Calculated properties

tetragonal cadmium diarsenide (CdAs$_{2}$) (I4$_{1}$22), palladium replacing cadmium (Pd$_{Cd}$), site fraction 1/16 | r²SCAN | lattice parameter along the a axis 8.024 Å | unit-cell edge length c 4.693 Å | mean dopant–neighbour distance over the 4 closest atoms 2.513 Å | ΔV/V (per-atom volumes) -1.005 %
Ti$_{2}$Rh$_{3}$Cu, (10$\bar{1}$0)-oriented film, film thickness ~7 Å, {211}-oriented with respect to the parent cubic axes, Au in place of the outermost Cu | HSEsol | density of states N(E) averaged over approximately E$_{F}$ ± 0.2 eV 0.544 states/eV per atom
orthorhombic Na$_{5}$InO$_{4}$ (Pmmn), sulfur replacing oxygen (S$_{O}$) (site 1 of 2), site fraction 1/16 | HSE06 (remark: doubtful: it includes the strain energy of another functional's geometry) | ΔE$_{sub}$ 1.26 eV
La$_{2}$NBi, (100)-oriented film, about 7 Å thick, with yttrium in place of the outermost lanthanum | HISS | electron work function 3.16 eV
FeCo2Ni (P4mm) | PBEsol | formation enthalpy 0.00 eV per atom
tetragonal SrAuCuSi$_{2}$(100) surface (I$\bar{4}$m2), 4.2 Å thick | vdW-DF3-opt2 | electron work function 3.76 eV
monoclinic Y$_{2}$VO$_{5}$ (C2/c), sulfur replacing oxygen (S$_{O}$) (site 2 of 5), site fraction 1/20 | PBEsol | ΔE$_{sub}$ 2.84 eV
hexagonal Sr$_{3}$RhN$_{3}$ (P6$_{3}$/m), neutral nitrogen-site vacancy (V$_{N}$), cell size N$_{atoms}$ = 28 | r²SCAN | average nearest-neighbor outward relaxation at the defect site 0.093 Å | maximum host-atom displacement Δr$_{max}$ 0.167 Å
tetragonal Sr$_{4}$MnSnO$_{8}$ (P4/mmm), nitrogen replacing oxygen (N$_{O}$) (next to 1 Sn), site fraction 1/16 | r²SCAN (remark: not the ground state) | lattice parameter along the a axis 3.947 Å | unit-cell edge length c 12.60 Å | mean dopant–nearest-neighbour distance 2.163 Å | ΔV/V (per-atom volumes) 1.023 %
Mg2Pt3Ga2 (R-3m), neutral Pt-on-Mg antisite, 28-atom cell | r²SCAN+rVV10+SOC | density of states N(E) averaged over approximately E$_{F}$ ± 0.4 eV 0.307 states/eV per atom
hexagonal Sc$_{2}$Fe$_{3}$Al (P6$_{3}$/mmc), yttrium replacing scandium (Y$_{Sc}$), site fraction 1/12 | PBEsol | density of states N(E) averaged over approximately E$_{F}$ ± 0.4 eV 0.926 states/eV per atom | spin polarisation near the Fermi level -13.08 % | net spin magnetization integrated over the cell 19.72 μ_B | max. atomic spin moment m$_{s}$ 1.457 μ_B
tetragonal La$_{2}$YSn (P4/mmm), neutral yttrium-site vacancy (V$_{Y}$), 32-atom supercell, referenced to the pure elements | PBEsol | formation enthalpy 1.27 eV
tetragonal ZrIn$_{2}$Al (I4/mmm), gallium replacing aluminum (Ga$_{Al}$), site fraction 1/9 | vdW-DF (remark: doubtful: it includes the strain energy of another functional's geometry) | ΔE$_{sub}$ -0.07 eV
tetragonal YPtAu$_{2}$ (I$\bar{4}$m2), neutral platinum self-interstitial (Pt$_{i}$), 36-atom supercell, referenced to the pure elements | r²SCAN-L (remark: doubtful: it includes the strain energy of another functional's geometry) | formation enthalpy 2.51 eV
MgCN2 (R-3m), (11-20) surface, 9.8 Å film | SCAN | ionization potential 5.68 eV
cubic TiFeCoGa (F$\bar{4}$3m) | PBEsol | density of states N(E) averaged over approximately E$_{F}$ ± 0.2 eV 0.192 states/eV per atom | Fermi-surface average of v$_{F}$ 2.331 10⁵ m/s